Simulation summary

## InIr₂B (Imm2)
r2SCAN results
mean Ir Bader volume: 17.4 Å3
mean In Bader volume: 15.5 Å3
mean B Bader volume: 6.4 Å3

## La₅LiSi₄ON₁₀ (P1)
r2SCAN results
calculated min. direct gap: 2.80 eV

## La2RhSn4 (Amm2), 119Sn Mössbauer spectrum
r2SCAN results
⟨δ⟩ relative to CaSnO₃ or SnO₂: 2.02 mm/s

## AlB₁₂C₂ (Cm)
r2SCAN results
AFM ordering temperature (TN): 111 K
MFA critical temperature Tc: 129 K
Weiss constant θ: -86 K
magnon band width: 111 meV
spin-wave velocity along the fastest direction: 66 km/s